When Pb$_{As}$ in luzonite Cu$_3$AsS$_4$ (1-in-4 replacement) is calculated with LDA, the near-Fermi-level density of states (DOS, window half-width ≈ 0.4 eV) is 0.347 states/eV per atom. When Ag substituting for Ru in La2RuCo3 in P63/mmc (1 in 6) is calculated with r²SCAN+SOC, the near-Fermi-level density of states (DOS, window half-width ≈ 0.4 eV) is 1.269 states/eV per atom. We ran r2SCAN on Y substituting for Yb in YbOs2 in P63/mmc (1 in 12) and found that its near-Fermi-level density of states (DOS, window half-width ≈ 0.4 eV) is 2.789 states/eV per atom. We ran r2SCAN on CuNi$_4$CoWMo in I4mm, tetragonal and found that its near-Fermi-level density of states (DOS, window half-width ≈ 0.4 eV) is 1.136 states/eV per atom, its spin polarization near E$_F$ is 40.23 % and its maximum site-projected spin moment is 1.353 μ_B. When neutral Mn$_{Mg}$ in Pd$_6$MnMg in I4mm, tetragonal (32 atoms per supercell) is calculated with MS0, the near-Fermi-level density of states (DOS, window half-width ≈ 0.4 eV) is 0.699 states/eV per atom, the spin polarization near E$_F$ is -11.79 %, the cell spin magnetic moment is 27.33 μ_B and the maximum site-projected spin moment is 4.196 μ_B. When Hf$_{Zr}$ (site 3 of 7) in TaZr$_7$C$_4$N$_4$ in Pm, monoclinic (1-in-21 replacement) is calculated with PBEsol, the near-Fermi-level density of states (DOS, window half-width ≈ 0.4 eV) is 0.318 states/eV per atom. We ran r²SCAN+rVV10 on In$_{Zr}$ (6-fold site) in hexagonal ZrO (1-in-18 replacement) and found that its near-Fermi-level density of states (DOS, window half-width ≈ 0.4 eV) is 0.177 states/eV per atom. We ran AM05 on neutral Ba$_{i}$ in Pt$_4$SrBa$_8$ in P$\bar{1}$, triclinic (26 atoms per supercell) and found that its near-Fermi-level density of states (DOS, window half-width ≈ 0.4 eV) is 0.602 states/eV per atom. We ran r2SCAN on Nb$_{Hf}$ (site 4 of 4) in V$_2$TiHf$_4$N$_7$ in R3m, rhombohedral (dopant: Nb, 25%) (remark: not the ground state; doubtful) and found that its near-Fermi-level density of states (DOS, window half-width ≈ 0.4 eV) is 0.470 states/eV per atom. When AuAg5 in P-62m is calculated with vdW-DF-cx, the near-Fermi-level density of states (DOS, window half-width ≈ 0.4 eV) is 0.276 states/eV per atom. We ran r2SCAN on AlCrHfC in P$\bar{6}$m2, hexagonal and found that its near-Fermi-level density of states (DOS, window half-width ≈ 0.4 eV) is 0.355 states/eV per atom, its spin polarization near E$_F$ is 12.73 % and its maximum site-projected spin moment is 1.949 μ_B. We ran r2SCAN on Sb$_{Sn}$ (site 1 of 4) in ordered Sn$_{0.5}$Ge$_{0.5}$ in R3m, rhombohedral (1-in-16 replacement) and found that its near-Fermi-level density of states (DOS, window half-width ≈ 0.4 eV) is 0.146 states/eV per atom. When AlZn$_3$Ca$_2$ in Cm, monoclinic is calculated with LDA, the near-Fermi-level density of states (DOS, window half-width ≈ 0.4 eV) is 0.503 states/eV per atom. When W$_5$Ta$_2$ in C2/m, monoclinic is calculated with HSE06, the near-Fermi-level density of states (DOS, window half-width ≈ 0.4 eV) is 0.356 states/eV per atom. We ran SG4 on Ni$_9$SiSb$_2$ in P4/mmm, tetragonal and found that its near-Fermi-level density of states (DOS, window half-width ≈ 0.4 eV) is 0.700 states/eV per atom. When TiHf$_6$N$_7$ in I4/mmm, tetragonal is calculated with MS1, the near-Fermi-level density of states (DOS, window half-width ≈ 0.4 eV) is 0.325 states/eV per atom.